Calculated properties

formula; case; method; remark; jump length across the barrier [Å]; maximum net host-atom displacement Δr_max for the jump [Å]; hopping barrier for that one jump from its shallower minimum, using coarser settings [eV]; E_m of that single hop from its lower-energy site (coarser settings) [eV]
porous organosilicate glass (SiCOH) with two methyl groups to three Si (modelled as Si27C18O45H54); one Ar atom, at one cell's bottleneck, centred 2.81 Å from the nearest atom of the undisturbed glass, closest contact Ar to H 2.88 Å; r2SCAN+rVV10; "the glass is a bond-switching model; the top is approximate, as no saddle converged"; 2.2; 0.1; 0.01; 0.01
densified amorphous SiO2; one CH4 molecule, at one cell's bottleneck, in a ring of 9 Si and 9 O atoms, centred 2.17 Å from the nearest atom of the undisturbed glass, closest contact H to O 2.05 Å; r2SCAN+rVV10; the glass is a bond-switching model; 5.6; 0.8; 0.71; 2.06